Simulation summary

- ordered Hf$_{0.5}$Zr$_{0.5}$ZnCuAl (space group P$\bar{4}$m2): GGA-PBEsol E$_f$ -0.25 eV per atom